Crystal	Space group	System	Method	Result
nickel monoaluminide	Pm-3m	vacancy-assisted La migration, on Ni's site, paired with a vacancy of Ni	DFT-r2SCAN	La magnetic moment at the saddle point 0 Bohr magnetons; saddle-point relaxation volume 27.2 Å3; minimum La-Ni distance at the transition state 2.55 Å; minimum La-Al distance at the transition state 2.78 Å
copper dialuminide	I4/mcm	La(Al) center	DFT-r2SCAN	magnetic moment on the La atom 0 Bohr magnetons; defect relaxation volume 23.1 Å3; closest La-Cu contact 2.93 Å; closest La-Al contact 2.96 Å